Calculations on the Σ5 (430)/(100)[001] asymmetric tilt grain boundary in fcc Rh with DFT (PBEsol) (remark: not checked against measurements) yield an interfacial work of separation of 4.06 J/m2.
Calculations on an AbbA BccB-stacked parallel InSe bilayer (sites lettered from the bottom, anions in capitals, doped by two symmetric gates, carriers at 300 K, atoms held fixed, steps are vacuum above minus below, each extrapolated to the plane midway between the outermost atoms) with r²SCAN+rVV10 (remark: this method missed its lab check) yield a potential step ΔV at 3×10¹³ cm⁻² hole doping of -2.8 mV, a potential step ΔV at 1×10¹³ cm⁻² hole doping of -1.8 mV, a potential step ΔV at 0.3×10¹³ cm⁻² hole doping of -1.3 mV, a Δφ at zero carrier concentration of -1.1 mV, an electrostatic potential step Δφ at a 2D electron density of 0.3×10¹³ cm⁻² of -2.4 mV and an electrostatic potential step Δφ at a 2D electron density of 1×10¹³ cm⁻² of -4.8 mV.
With ωB97M-V//ωB97X-D3(BJ), we obtain for gaseous GeMe3(OtBu) (name: (tert-butoxy)trimethylgermane) a cation relaxation energy (E_relaxed − E_neutral geometry) of -0.48 eV.
With rev-vdW-DF2//r²SCAN+rVV10, we obtain for InCp adsorbed on hydroxylated wurtzite ZnO(0001), with 5.6 bridging OH per nm² (coverage 0.92 per nm², intact) (remark: not checked against measurements; partly dissociated, with a bond stretched by over 18%; the slab has an unscreened polarization field; a bond of the surface opens) an E_slab+ads − E_slab − E_ads,free of -1.14 eV.
With ωB97X-D3(BJ), we obtain for the transition state of the gas-phase protolysis WOCl4 + (CH3)3CNH2 → WO((CH3)3CNH)Cl3 + HCl (singlet path) an imaginary-mode wavenumber (magnitude) of 440 1/cm and an overall charge on the first reactant's atoms by Hirshfeld (stockholder) partitioning of -0.09 e.
With r²SCAN+rVV10, we obtain for one Bi atom on free-standing graphene with a divacancy (where it lands) a Bi Bader charge of 1.14 e, a Hirshfeld magnetic moment of Bi of 0.02 Bohr magnetons, a net spin moment of 1 Bohr magnetons and a shortest Bi-C distance of 2.28 angstrom.
Calculations on polar orthorhombic (Pca21) ZrO2 with Sc on 6.25% of the cation sites and compensating vacancies on 1.56% of the O sites ((001) film at -2% biaxial strain, one quasi-random Zr30Sc2O63 cell, single domain, axis 1 the long one and 3 along the polarization as counted from fluorite) with r²SCAN+rVV10 (remark: not checked against measurements) yield a piezoelectric stress coefficient e31 of -0.53 C m⁻², a piezoelectric stress coefficient e32 of -1.87 C m⁻², a piezoelectric stress coefficient e15 of -0.01 C m⁻² and a piezoelectric stress coefficient e24 of 0.86 C m⁻².
With HSE06-D3(BJ) on r²SCAN+rVV10 geometries, we obtain for a bilayer of WSSe (Se-W-S from the bottom) on MoSSe (S-Mo-Se from the bottom) in AbA BaB stacking (sites lettered from the bottom, anions in capitals, strained to a common lattice) (remark: not checked against measurements) a change in electrostatic potential from the bottom vacuum to the top vacuum of 61.0 mV.
With DFT (LDA), we obtain for perovskite CaTiO3 with 1 N for O and 1 F for O in 8 formula units (lowest arrangement found, stress-free, space group P1, pseudocubic axes a ≤ b ≤ c) (remark: the same calculation in PBEsol on the r2SCAN+rVV10 structure missed its lab check) an ε∞ along a of 6.17, an electronic dielectric constant ε∞ along b of 6.19 and an optical-frequency dielectric constant for E ∥ c of 6.16.
With ωB97M-V/SMD//B3LYP-D4 with no outer waters, we obtain for the uncharged aqueous species [MoCl(OH)3(H2O)2] (distorted octahedral, triplet) a WBO(Mo–Cl) of 0.62, a lowest Mo–hydroxide bond order (Wiberg) of 0.75, a highest WBI among the Mo–OH bonds of 0.87, a Mo–Ow Wiberg bond index (min) of 0.22 and a greatest Mo–Ow Wiberg index among the water ligands of 0.28.
With DFT (r2SCAN), we obtain for the V_C-Ti_Si complex in 4H-SiC (on the hexagonal site of C and the quasi-cubic site of Si, net spin 0 μB at charge +2 and 1 μB at charge +1) (remark: such barriers missed their lab check, and real ones can be far lower) a Marcus-theory energy barrier to electron capture, initial charge +2 of 1.79 eV, an Eb,p (classical, CC diagram, q = +1 before capture) of 0.00 eV and a non-radiative hole-capture barrier by Marcus theory, starting from charge state +1 of 0.00 eV.
With DFT (r2SCAN), we obtain for the Σ25 (430)[001] symmetric tilt grain boundary in rock-salt TiN (remark: not checked against measurements) a W_sep referenced to bulk-cut surfaces after relaxation of 3.39 J/m2 and a bulk work of separation W_sep for the same planes as the GB of 5.32 J/m2.